* a-InGaZnO (In:Ga:Zn = 10:1:1), O atom (of a hydroxyl; neighbours In at 2.15 Å (which has 6 O), In at 2.27 Å (5 O), In at 2.48 Å (6 O); H at 0.969 Å; 0.97 Å from the defect) at interstitial H (charge -1; as a hydroxyl; nearest metals In at 2.6 Å, Ga at 2.7 Å, In at 2.7 Å, In at 2.7 Å and In at 2.8 Å): r²SCAN ΔSCF (remark: a learned potential made the glass; it may ionize in a larger cell; metals trap two of the electrons, and in HSE06 such forms are almost never as stable as charge +1; without the cell's charged background, about 0.2 eV higher per unit of positive charge) O 1s BE shift vs. mean O BE of the defect-free film 1.72 eV
* reduced-density amorphous InGaZnO$_4$ (ρ = 4.75 g cm⁻³), O atom (of a hydroxyl; neighbours Zn at 2.21 Å (which has 4 O), In at 2.26 Å (6 O), In at 2.43 Å (6 O); H at 0.973 Å; 0.97 Å from the defect) at interstitial H (charge +1; as a hydroxyl; nearest metals Zn at 2.6 Å, In at 2.6 Å, In at 2.7 Å, Ga at 3.3 Å and Ga at 3.6 Å): HSE06 ΔSCF on r²SCAN geometries (remark: a learned potential made the glass; includes a lasting rearrangement of the glass; without the cell's charged background, about 0.2 eV higher per unit of positive charge) O 1s BE shift vs. mean O BE of the defect-free film 1.61 eV
* amorphous In$_2$O$_3$ (a-In$_2$O$_3$), O atom (neighbours In at 2.07 Å (which has 5 O), In at 2.11 Å (5 O), In at 2.14 Å (6 O)), pristine, quenched model 3: LAK ΔSCF on r²SCAN geometries (remark: not checked against measurements; a learned potential made the glass) O 1s BE shift vs. mean O BE of the defect-free film -0.08 eV
* amorphous In-Ga oxide (In:Ga = 2:1), O atom (of a hydroxyl; neighbours Ga at 1.92 Å (which has 5 O), In at 2.11 Å (6 O); H at 0.967 Å; 0.97 Å from the defect) at interstitial H (charge -1; as a hydroxyl; nearest metals Ga at 2.4 Å, In at 2.6 Å, In at 2.6 Å, Ga at 2.8 Å and In at 2.9 Å): LAK ΔSCF on r²SCAN geometries (remark: a learned potential made the glass; metals trap two of the electrons, and in HSE06 such forms are almost never as stable as charge +1; without the cell's charged background, about 0.2 eV higher per unit of positive charge) O 1s BE shift vs. mean O BE of the defect-free film 1.83 eV
* a-InGaZnO (In:Ga:Zn = 2:1:1), O atom (neighbours Ga at 1.92 Å (which has 4 O), In at 2.11 Å (5 O), In at 2.25 Å (6 O), In at 2.45 Å (5 O)), pristine, quenched model 3: r²SCAN ΔSCF (remark: not checked against measurements; a learned potential made the glass) O 1s BE shift vs. mean O BE of the defect-free film 0.48 eV
* a-InGaZnO (In:Ga:Zn = 3:2:1), O atom (of a hydroxyl; neighbours Ga at 1.91 Å (which has 5 O), In at 2.24 Å (6 O); H at 0.967 Å; 0.97 Å from the defect) at an O vacancy holding two H (charge +2; as one H on metal and a hydroxyl; the missing O was bonded to 2 In and 1 Zn; nearest metals In at 1.9 Å, Zn at 2.3 Å, In at 2.6 Å, Ga at 2.9 Å and Ga at 3.3 Å): HSE06 ΔSCF on r²SCAN geometries (remark: a learned potential made the glass; without the cell's charged background, about 0.2 eV higher per unit of positive charge) O 1s BE shift vs. mean O BE of the defect-free film 2.01 eV
* amorphous Ga$_2$O$_3$ (a-Ga$_2$O$_3$), O atom (neighbours Ga at 1.83 Å (which has 4 O), Ga at 1.85 Å (4 O), Ga at 2.12 Å (5 O); 3.38 Å from the defect) at an O vacancy holding one H (charge -1; as H on metal; the missing O was bonded to 3 Ga; nearest metals Ga at 1.8 Å, Ga at 1.9 Å, Ga at 2.4 Å, Ga at 3.3 Å and Ga at 3.6 Å): HSE06 ΔSCF on r²SCAN geometries (remark: not checked against measurements; a learned potential made the glass; metals trap two of the electrons, and in HSE06 such forms are almost never as stable as charge +1; without the cell's charged background, about 0.2 eV higher per unit of positive charge) O 1s BE shift vs. mean O BE of the defect-free film 0.28 eV
* trimethylsilylated α-cristobalite SiO$_2$(101) (2.4 OSiMe3/nm², 2.4 OH/nm²), O atom (in C5H8O2; bonded to H and C; donating an H bond to O) of reacted acetylacetone (enol) (turned into C6H11O2 (with CH3 from the slab, on Si)), surface coverage 0.61 nm⁻²: HSE06 ΔSCF on r²SCAN+rVV10 geometries (remark: not checked against measurements; one of several forms of this termination; other products may be lower) core-level O 1s binding-energy shift (relative to O bonded to H and C in gaseous Hacac) -1.47 eV
* baddeleyite (ZrO$_2$), F replacing O, charge +1, on the O site with 3 Zr at 2.05 to 2.16 Å, atom: O with 4 Zr at 2.12 to 2.30 Å, 4.3 Å from the defect: HSE06 ΔSCF on r²SCAN geometries (remark: such values missed their lab check) O 1s core-level shift relative to the same site in the perfect crystal 0.41 eV, O 1s core-level shift with respect to the site-averaged pristine bulk value 0.66 eV
* NiSi(010) (clean surface, Pnma indexing, b = shortest axis), O atom (in Cl3OW; bonded to W, and to Si of the surface) of reacted WOCl4 (split into Cl3OW (on Ni and Si) and Cl (on Si)), surface coverage 0.89 nm⁻²: PBEsol ΔSCF on r²SCAN+rVV10 geometries (remark: not checked against measurements; the thin slab distorts; the surface is metastable, as it has a lower form; other products may be lower) O 1s BE shift (after adding the work function of the surface without adsorbates, reference: O attached to W in WOCl$_4$ vapor) -3.25 eV
* fluorinated monoclinic HfO2(-111), with 18.3 F per nm², O atom (bonded to Ru; one of 3 alike) of intact adsorbed RuO4, coverage 0.76 per nm²: PBEsol ΔSCF on r²SCAN+rVV10 geometries (remark: not checked against measurements; the surface is metastable, as it has a lower form; a bond of the surface opens; less sure, as electrons probably drifted into a level that the hole pulls down) O 1s binding energy minus that of O bonded to Ru in gaseous RuO$_4$ -0.36 eV
* ZrO$_2$/SiO$_2$ (IL)/Si(001), O atom (bonded to 2 Si at 1.63 Å with an angle of 135°; 2.9 Å into the amorphous SiO2 from the Si/SiO2 interface at the channel's upper face) in a stack: HSE06 ΔSCF (remark: atoms' shifts narrowly missed their lab check; one small model of the interface) O 1s binding energy minus its mean inside the amorphous SiO$_2$ on the top side of the channel 0.03 eV
* Si(100)-(2×1), with one F on each dimer atom, O atom (in OH; bonded to H, and to Si of the surface; accepting an H bond from O) of reacted H2O2 (split into 2 × OH (on Si)), coverage 0.85 per nm²: PBEsol ΔSCF on r²SCAN+rVV10 geometries (remark: not checked against measurements; other products may be lower) ΔE$_B$(O 1s) relative to gas-phase H$_2$O$_2$ (O bonded to H and O) -1.78 eV
* Si$_2$N$_2$O-covered Si(001), O atom (bonded to 2 Si at 1.64 Å with an angle of 131°; 0.6 Å into the amorphous Si2N2O from the interface) in a stack: PBEsol ΔSCF on HSE06 geometries (remark: atoms' shifts narrowly missed their lab check; one small model of the interface) O 1s chemical shift from the average binding energy in the bulk-like region of the amorphous Si$_2$N$_2$O -0.30 eV, O 1s BE shift due to initial-state effects, relative to the average BE inside the a-Si$_2$N$_2$O layer 0.23 eV, final-state part of the O 1s CLS (vs. a-Si$_2$N$_2$O interior mean) -0.53 eV
* (2×2)-O/Ru(0001) (0.25 ML, hcp hollow), O atom (bonded to C) of intact adsorbed CO2, surface coverage 0.99 nm⁻²: RPBE ΔSCF on r²SCAN+rVV10 geometries (remark: not checked against measurements) O 1s BE shift (after adding the work function of the surface without adsorbates, reference: O attached to C in CO$_2$ vapor) -2.25 eV
* metal-insulator-metal stack of monoclinic (010) HfO$_2$ with (001) TiN electrodes and an additional oxygen dose of 3.7 × 10¹⁴ atoms/cm², O atom (bonded to 1 Al at 1.84 Å and 2 Hf at 2.04 to 2.22 Å; bonded to the added Al; 2.0 Å into the monoclinic HfO2(010) from the electrode's outer plane) at Al on Ti's site (in the electrode's outer plane) in a stack: PBEsol ΔSCF on r²SCAN geometries (remark: atoms' shifts narrowly missed their lab check; one small model of the interface) change in the same atom's O 1s binding energy on introducing the defect 0.25 eV, initial-state O 1s binding energy shift relative to the same atom in the defect-free structure -0.19 eV, O 1s chemical shift due to final-state effects, relative to the same atom in the defect-free system 0.44 eV